Calculated properties

Q: What does r²SCAN give for ZnV2O6 (C2/m) (+2.4% biaxial strain in the (100) plane, other dimensions held) (remark: doubtful: this method may have relaxed the cell to another structure than the given one)?
A: The calculated direct gap E_g,dir is 2.825 eV.